{"formula": "alpha-gallium(III) oxide", "sg": "R3̄c", "case": "Zn in an interstitial position (Znᵢ), charge +2", "xc": "HSE06", "interatomic separation r(Zn-O) for the 6 O atoms closest to Zn [Å]": 2.04, "Zn–O stretching force constant for the 6 nearest O neighbors [eV/Å²]": 4.5, "interatomic separation r(Zn-Ga) for the 2 Ga atoms closest to Zn [Å]": 2.35, "Zn–Ga stretching force constant for the 2 nearest Ga neighbors [eV/Å²]": 8.7}